DFT results

(0001)-oriented Pt2Ga3 surface (P-3m1), 5.3 Å slab
functional: DFT (r2SCAN)
remark: doubtful
density of states within about 0.2 eV of the Fermi level: 0.263 states/eV per atom

Pt (Fm-3m), (001) surface, 5.9 Å film
functional: r2SCAN+SOC
work function: 5.64 eV
experimental value: Pt (Fm-3m): work function 5.6 eV (approximate value)

Mg3La (Fm-3m)
functional: PBE+D3
density of states within about 0.2 eV of the Fermi level: 0.478 states/eV per atom
mean Fermi velocity: 5.901 10⁵ m/s

L11 PtCu, neutral O at an interstitial site, simulation box of 32 atoms
functional: DFT-PBE
largest shift of a host atom: 0.286 Å

(110)-oriented TiFe surface (Pm-3m), 16.5 Å slab
functional: WC
density of states within about 0.2 eV of the Fermi level: 0.573 states/eV per atom

Sb2Te3 (R-3m), two-dimensional crystal, 3 layers thick
functional: PBE+D3(BJ)
ionization energy: 4.56 eV

vacancy-ordered double perovskite Cs2SnI6
functional: DFT-PBEsol
remark: doubtful: it includes the strain energy of another functional's geometry
energy of formation: -1.11 eV/atom

Ge5STe4 (Cm), (010) surface, 6.1 Å film
functional: DFT (LDA)
ionization energy: 4.92 eV

HfThSi2O8 (I-4m2)
functional: DFT-PBEsol
volume: 12.0 Å³/atom

(11-20)-oriented V2CSi surface (R-3m), 8.6 Å slab
functional: DFT-PBEsol
surface energy: 2.62 J/m2

Hg2ZnTe3 (Imm2)
functional: Stillinger-Weber (force field)
remark: without LO-TO splitting
top optical phonon: 259 cm-1

(110)-oriented Si surface, H-passivated thin film, t = 9.6 Å
functional: DFT (LDA)
computed smallest direct gap: 0.923 eV
experimental value: bulk Si (diamond, Fd-3m): smallest direct gap 3.4 eV (approximate)